Computed values

With HSE, we obtain for osmium at the aluminum position in α-Al2O3 (space group R-3c) (charge +1, spin 1, about C1 symmetry, nucleus: Os with 6 O at 1.94 to 2.02 Å, part of the defect and with the most spin) (remark: transition-metal guests' couplings missed their lab check; not fully relaxed; the orbital term is left out, and may be large; the isotropic part lacks core polarization; in a test radical the isotropic part was over 25% off the all-electron value) an Os-189 anisotropic HFCC b (A∥ = a + 2b) of 45.0 MHz.
Calculations on the reaction Ru(dmpd)2* → Ru(CH3C(CH2)CHC(CH2)CH2)(dmpd)* + H* on Ru(10-15) precovered with 11.8 H per nm² (1.69 nm² cell, dmpd: 2,4-dimethylpentadienyl) with RPBE//rev-vdW-DF2 yield an apparent activation energy relative to the gas-phase reactant of 2.18 eV.
With r2SCAN+rVV10, we obtain for the etch step (*N)2(*NH)Si(CF3) + HCl(g) → (*N)2(*NH)SiCl + CHF3(g) (HCl replacing CF3) on NH2/NH-terminated β-Si3N4(0001) (6.0 NH2/nm², 6.0 NH/nm²) (1.50 nm² cell) (remark: this method missed its lab check on barriers; a higher saddle may lie on the way; a proton is already shared or passed in the adsorbed state) an activation barrier relative to the adsorbed reactants of 2.99 eV.
Calculations on a P atom (bonded to 3 H, and to Al of the surface) of intact adsorbed PH3 on partially F-terminated AlN(0001) (three F to every four top Al atoms) (coverage 1.00 per nm²) with PBEsol ΔSCF on r2SCAN+rVV10 geometries (remark: not checked against measurements; the slab has an unscreened polarization field; a bond of the surface opens) yield an EB(P 2p3/2) − EB(P 2p3/2 of P bonded to 3 H in gas-phase PH3) of 0.11 eV.
Calculations on a defect pair of silicon at the lanthanum position and fluorine at the oxygen position in hexagonal La2O3 (space group P-3m1) (charge +1, spin 1/2, on the O site with 6 La at a mean 2.73 Å, about C1 symmetry, nucleus: Si with 4 O at 1.65 to 1.68 Å, part of the defect, 3.97 Å from the atom with the most spin) with HSE (remark: this charge is never the stable one; the cell is far too small for this state; the isotropic part lacks core polarization) yield a smallest-magnitude principal value of the ²⁹Si hyperfine tensor of -15.0 MHz, an intermediate-magnitude principal value of the ²⁹Si hyperfine tensor of -15.2 MHz and a ²⁹Si HF tensor principal value Aii (largest in magnitude) of -16.1 MHz.
With r²SCAN, we obtain for bulk ZnSe (F-43m) in which N substitutes for 6.25% of the Se (N_N = 1.4×10²¹ cm⁻³) (periodic array of neutral dopants, at the undoped r2SCAN lattice) (remark: the same calculation in HSE06 missed its lab check) a SOC-induced change in optical effective mass (undoped host, rigid bands, same hole concentration) of 26 %.
Calculations on Cl on O's site in β-Ga2O3 (space group C2/m) (threefold (two octahedral Ga neighbors) O site, charge +1) with PBEsol (partly with r2SCAN force constants) + T-matrix (remark: not checked against measurements; the defect's scattering is probably a little low; a charged defect's resonance can depend on the cell's size) yield a lowest phonon scattering resonance frequency (sharp or broad) from phase-shift analysis of 2.9 THz.
With rev-vdW-DF2, we obtain for the reaction cyclo[C(O)CH2CH2CCHCH2CH2CH]* + O* → cyclo[C(O)CCH2CH2CHCCH2CH2]* + OH* on Pt(111) (remark: this method missed its lab check) an E_act vs. separately adsorbed reactants of 1.02 eV.
With PW6B95-D3(BJ)//ωB97X-D3(BJ), we obtain for the protonolysis reaction Sn(CH3)4 + CH3C(O)OH → Sn(CH3C(O)O)(CH3)3 + CH4 in the gas phase (remark: the same calculation in ωB97M-V missed its lab check on activation energies) a singlet TS enthalpy relative to isolated reactants (T = 298 K) of 100.1 kJ mol⁻¹.
Calculations on the reaction 19/13 ZrAl3(s) + ZrCpCl3(g) → 11/13 Al4C3(s) + AlCl3(s) + 32/13 ZrC(s) + 5/2 H2(g) with rev-vdW-DF2 (remark: this method missed its lab check, putting depositions too far uphill) yield a reaction energy (electronic) of -2.57 eV, a reaction free energy at 200 °C with each gas at 1 bar of -3.41 eV, a reaction free energy at 300 °C with each gas at 1 bar of -3.46 eV and a reaction free energy at 400 °C with each gas at 1 bar of -3.52 eV.
With RPBE//rev-vdW-DF2, we obtain for the reaction Mo((CH3)3CN)2(N(CH3)2)2* → Mo((CH3)3CN)(N(CH3)2)2* + (CH3)3CN* on Si-terminated Mo5Si3(110) (remark: the reactant is unbound in this method, so this means little) an Ea from the adsorbed reactant of 2.28 eV.
Calculations on the Zr-O bond-breaking step in wet etching of ZrO2 (modeled by the Zr(OH)3-OZr(OH)3 cluster) by liquid water (2 further explicit waters, in pure water, hydrolysis) with LC-ωPBE-D3(BJ)/SMD//B3LYP-D4 (remark: this method missed its lab check; in ωB97M-V/SMD it lies below a neighboring minimum, so is no barrier from that side; includes the metal's uptake of water; the metal may hold too few waters; forms with a further bridge, which can be much lower, were left out) yield an activation free energy ΔG‡ for breaking the Zr-O bond at 25 °C (referenced to infinitely separated reactants) of -11.9 kJ mol⁻¹.
With PBEsol on rescaled r2SCAN geometries, we obtain for cleavage on the (100) plane of KTaO3 (space group Pm-3m) (cubic perovskite structure, cut between atomic planes 2.00 Å apart, with K and O outermost on one side and Ta and O on the other) (remark: not checked against measurements; may depend on the slab's thickness) a Griffith work of fracture after relaxation in a 1×1 in-plane cell (both fracture surfaces together) of 2.31 J/m2 and an ideal work of separation W_sep to create two unrelaxed surfaces of 3.64 J/m2.
With finite-field PBEsol, we obtain for those unreacted Ge-H bonds that were held in place (6 per cell) around the step Ge-H* + HfCl4 → Ge-HfCl3* + HCl on Ge(100)-(2×1)-H phase with all dimers doubly occupied as H–Ge–Ge–H (1.3 nm² cell) (remark: not checked against measurements; the product may have lower forms; each bond is taken as a local mode) a total infrared stretching intensity after the reaction step, polarised perpendicular to the surface of 79 km/mol.
Calculations on V_Ge near the SiO2/Ge(001) interface (7.7 Å into the Ge from interface 1, at a site bonded to 4 Ge) with HSE (remark: one site in one model; not converged with the cell's size; this method missed its lab check) yield a disproportionation energy U_eff for 2 D^q → D^(q+1) + D^(q−1), q = 0 of 0.29 eV, a disproportionation energy U_eff for 2 D^q → D^(q+1) + D^(q−1), q = -1 of 0.17 eV, a disproportionation energy U_eff for 2 D^q → D^(q+1) + D^(q−1), q = -2 of 0.52 eV and a disproportionation energy U_eff for 2 D^q → D^(q+1) + D^(q−1), q = -3 of 0.29 eV.
Calculations on the Ge-Ge bond-breaking step in germanium etching by aqueous F⁻ (cluster model Ge(GeH3)(OH)2-GeH3) (4 further explicit waters, etchant at 1 mol/L, associative path) with ωB97M-V/SMD//B3LYP-D4 (remark: this method missed its lab check) yield an electronic energy of the product complex relative to the isolated reactants of -21.0 kJ mol⁻¹.
Calculations on migration of the In_Ti–v_Ti pair in Ti2CN (space group I4_1/amd) (an ordered alloy) with PBEsol on r2SCAN geometries (remark: not checked against measurements; activation energies built on it missed their lab check) yield a 3D migration barrier of 4.37 eV and a highest saddle-point energy for solute jumps, relative to the most stable solute–vacancy pair of 2.01 eV.
Calculations on an In atom (neighbours O at 2.01, 2.18, 2.19, 2.31 and 2.34 Å; H at 1.86 Å; nearest metal In at 3.12 Å; 1.86 Å from the defect) at an O vacancy holding one H (charge +1; as H on metal; the missing O was bonded to 3 In and 1 Ga; nearest metals In at 2.0 Å, In at 2.1 Å, Ga at 2.1 Å, In at 2.7 Å and Ga at 3.7 Å) in a-InGaO (In:Ga = 3:1) with HSE06 ΔSCF on r2SCAN geometries (remark: not checked against measurements; a learned potential made the glass; without the cell's charged background, about 0.2 eV higher per unit of positive charge) yield a ΔEB(In 3d) with respect to the pristine-film In average of -0.07 eV.
With r2SCAN ΔSCF on HSE06 geometries, we obtain for a Hf atom (bonded to 8 O at 2.04 to 2.34 Å; 3.2 Å from the defect's centre; 2.0 Å into the amorphous HfO2 from the interface) at interstitial O (charge 0; 3.4 Å into the amorphous HfO2 from the interface) in a stack of amorphous SiO2 capped with amorphous HfO2 (remark: atoms' shifts narrowly missed their lab check; one small model of the interface; the frozen core made Hf's shifts 21% too large in test molecules) a change in the same atom's Hf 4f binding energy on introducing the defect of -0.10 eV.
With collision-limit rate theory on PBE0-D3(BJ)//ωB97X-D3(BJ), we obtain for the gas-phase protolysis ScCp2Cl + N2H4 → Sc(NH2NH)Cp2 + HCl (remark: the same calculation in ωB97M-V missed its lab check on rates; no saddle was found, and the real rate may be far lower) an upper bound on log10 k_HPL at 100 °C (k in cm³/molecule/s) of -23.4, an upper bound on log10 k_HPL at 200 °C (k in cm³/molecule/s) of -20.7, an upper bound on log10 k_HPL at 300 °C (k in cm³/molecule/s) of -18.9 and an upper bound on log10 k_HPL at 400 °C (k in cm³/molecule/s) of -17.6.
Calculations on a C atom (bonded to 3 H and C; one of 3 alike) of intact adsorbed dicobalt hexacarbonyl tert-butylacetylene on bare monoclinic ZrO2(-111) (coverage 0.75 per nm²) with PBEsol ΔSCF on r2SCAN+rVV10 geometries (remark: not checked against measurements; at best metastable, as a reacted form is lower) yield a core-level C 1s binding-energy shift (relative to C bonded to 3 H and C in gaseous CCTBA) of -1.15 eV.
With RPBE-D3//r2SCAN+rVV10, we obtain for CF2 on OH/H-terminated GaN(10-10), one OH per top Ga and one H per top N (coverage 1.01 per nm², intact) (remark: not checked against measurements; at best metastable, as a reacted form is lower in r2SCAN+rVV10; a bond of the surface opens) a ΔE_ads (negative means binding) of -0.60 eV.
Calculations on the product complex of the gas-phase ligand exchange Cu(dmap)2 + AlCl3 → Cu(dmap)Cl + Al(dmap)Cl2 (doublet; dmap: 1-dimethylamino-2-propoxide) with PBE0-D3(BJ)//ωB97X-D3(BJ) (remark: not checked against measurements) yield a H − H(separated reactants) at 298 K of -325.0 kJ mol⁻¹.
With ωB97M(2) with measured sublimation enthalpies, we obtain for the reaction Ni(Me-amd)2(g) + 8 N2O(g) → Ni(s) + 4 CO2(g) + 4 HCN(g) + 7 H2(g) + 8 N2(g) (Me-amd: N,N'-dimethylacetamidinate) (remark: the same calculation in ωB97M-V missed its lab check) a ΔH_rxn(298 K) of -18.28 eV.
With r²SCAN, we obtain for vacancy-mediated migration of beryllium in Ni2Si (space group Pnma) (on Ni's site, paired with a vacancy of Ni, axes b < a < c, rich limits set by the pure elements or spontaneous vacancies, ignoring other compounds) (remark: this method missed its lab check; diffusion in real samples may be far faster) an activation energy of diffusion with equilibrium vacancies, Ni-rich of 2.24 eV and an activation energy of diffusion with equilibrium vacancies, Si-rich of 1.45 eV.
With ωB97M-V//ωB97X-D3(BJ), we obtain for the gas-phase dissociation TeMePh⁻ (in loosely held pieces) → TePh + CH3⁻ (remark: not checked against measurements; the ion is at best metastable) a dissociation energy D_0 of 2.06 eV.
With r²SCAN, we obtain for a Ga atom (bonded to 4 O; 3.84 Å from the defect) at an O vacancy with one H 3.6 Å away (charge -1; as H on metal; the missing O was bonded to 2 In and 2 Zn; the metals nearest to the vacant site are In at 1.8 Å, In at 2.1 Å, Zn at 2.3 Å, Zn at 2.4 Å and In at 3.5 Å) in a-InGaZnO (In:Ga:Zn = 1:1:4) (remark: such values missed their lab check; a learned potential made the glass; it may ionize in a larger cell; metals trap two of the electrons, and in HSE06 such forms are almost never as stable as charge +1) a C_Q (e²qQ/h) of ⁷¹Ga of 18.1 MHz and an EFG asymmetry parameter η of 0.51.
Calculations on polar orthorhombic (Pca21) ZrO2 with N on 3.12% of the anion sites and F on 3.12% of the anion sites (stress-free, Zr32O60N2F2 cell, lowest unconstrained path found for polarization reversal in 32 formula units) with r2SCAN+rVV10 yield a V‡ per cation site of 34.05 Å3 and a computed band gap (at the transition state) of 4.18 eV.
With PBEsol on HSE06 geometries, we obtain for a defect pair of a copper interstitial and zirconium at the silicon position in quartz (SiO2) (space group P3_221) (charge +2, spin 1/2, about C1 symmetry, nucleus: Zr with 4 O at 1.88 to 2.06 Å, part of the defect, 3.0 Å from the atom with the most spin) (remark: not checked against measurements) an e²qQ/h (⁹¹Zr) of -83.1 MHz.
Calculations on an In atom (bonded to 5 O at 2.06 to 2.47 Å) in a-InGaZnO (In:Ga:Zn = 4:1:1) (defect-free, quenched sample 5) with LAK on r2SCAN geometries (remark: such values missed their lab check, which had only other elements; a learned potential made the glass) yield a C_Q(¹¹⁵In) of 269 MHz.
Calculations on a defect pair of a hydrogen interstitial and a missing hafnium atom in o-HfO2 (space group Pca2_1) (charge -1, C1 symmetry, local vibrational mode: the highest of 3, mainly a stretch of O-H) with HSE06 at r2SCAN's lattice yield a harmonic wavenumber ν̃ of 3600 cm⁻¹.
Calculations on amorphous Y2Si2O7 with one added Ru atom (charge +3, Fermi level at mid-gap, mean over cells' lowest sites) with r²SCAN (remark: not checked against measurements; a learned potential made the glass) yield a solution energy referenced to the isolated Ru atom of -2.33 eV.